Computed values

tetragonal Ru₂ZnGa [I4/mmm, tetragonal]; DFT (PBEsol); formation energy 0.01 eV per atom